First-principles data

## Zr<sub>2</sub>Hf<sub>2</sub>Si<sub>3</sub>Ge (space group No. 6), biaxially strained by -2.4% in the (001) plane
PBEsol results
average DOS within approximately ±0.2 eV of the Fermi level: 0.266 states/eV per atom
strain energy: 17.21 meV atom⁻¹
average of the two in-plane principal stresses (tension taken as positive): -6.878 GPa

## Ni2Cu3 (space group C2/m)
EAM (force field) results
cell volume per atom: 11.6 A^3/atom

## AlBiYScO<sub>6</sub> (space group No. 146)
SevenNet-l3i5 (machine-learned potential) results
elastic stiffness coefficient c<sub>44</sub>: 57.68 GPa
ν<sub>H</sub>: 0.319
longitudinal sound velocity v<sub>l</sub> (polycrystalline): 6.042 km/s
transverse sound velocity v<sub>t</sub> of the polycrystalline aggregate: 3.114 km/s
Debye temperature (elastic): 444.0 K

## CoIr (space group No. 166), biaxially strained by -2.4% in the (0001) plane
WC results
average DOS within approximately ±0.4 eV of the Fermi level: 1.255 states/eV per atom
highest spin moment of any atom: 1.344 μ_B

## CrFeSb2 (space group P-3m1)
LDA results
remark: doubtful: the run may have ended in a false, metastable or unconverged electronic or spin state
magnetic moment per atom: 0.00 Bohr magnetons per atom

## AlGa<sub>2</sub>ScO<sub>6</sub> (space group No. 8), at 5 GPa
PBE results
cell volume per atom: 10.4 A^3/atom

## Sn<sub>2</sub>ZrPb<sub>3</sub>O<sub>9</sub> (space group No. 99), fixed Pb<sub>3</sub>ZrTi<sub>2</sub>O<sub>9</sub> cell
PBEsol results
electron effective mass: 0.43 m_e

## ordered IrGe<sub>0.5</sub>Si<sub>0.5</sub> (space group No. 4), biaxially strained by -1.5% in the (001) plane
PBE results
strain energy: 5.969 meV atom⁻¹
average of the two in-plane principal stresses (tension taken as positive): -4.373 GPa